Crystal & System & Theory & Remark & Valence band edge of the top half of the slab, referenced to the vacuum level [eV] & Lowest unoccupied eigenvalue of the upper half of the slab, aligned to the vacuum level [eV] \\
\hline
AlN(10-10), with one OH on each top Al and one H on each top N, after replacing 1.1 OH per nm² by F & 0.93 nm² cell & r²SCAN+rVV10 & the starting surface has a lower form & -7.16 & -2.06 \\
NH$_2$/NH-terminated a-Si$_3$N$_4$ with 0.9 HCl/nm² adsorbed (rearranged structure) & 1.16 nm² cell & HSE06//r²SCAN+rVV10 & a rebuilt layer, which a real surface needn't reach; one patch of a glass that a learned potential made & -5.59 & -0.87 \\